Calculated properties

formula & symmetry & case & method & remark & result \\
\hline
Se2 Sn1 Ta1(11-20) slab & P63/mmc & 5.1 Å film & rev-vdW-DF2 & - & electron work function 4.71 eV \\
Co4 Pd1 Pt3 & P4/mmm & - & LDA (VWN) & - & DOS near EF (about ±0.4 eV) 1.250 states/eV per atom; spin polarisation near the Fermi level -54.23 %; largest single-site spin moment (m_max) 1.841 μB \\
D022 NbPd3 & I4/mmm & Au substituting for Pd (site 1 of 2), 1 in 27 & MS-PBEl & - & DOS near EF (about ±0.4 eV) 0.478 states/eV per atom \\
Sc3 Zr1(0001) slab & P63/mmc & 10.1 Å film & r2SCAN+D3(BJ)-ATM & - & DOS near EF (about ±0.2 eV) 1.963 states/eV per atom \\
Ge1 Nb1 Pd1 & P-62m & V_Nb[0] defect, 27-atom cell, from the pure elements & r²SCAN & - & formation energy 1.01 eV \\
Mo1 Nb1 Sn4 & I4/mcm & Pb_Sn defect, 1 in 16 & GGA-PBEsol & - & ΔE_sub 0.64 eV \\
Cd1 Hg4 Se3 Te2 & Imm2 & - & PET-OMat-S (machine-learned potential) & without LO-TO splitting & highest optical phonon frequency at Γ 156 cm⁻¹ \\
Ag1 Cu1 K4 Sb2 & C2/m & - & GGA-PBEsol & - & E_form -0.33 eV/atom \\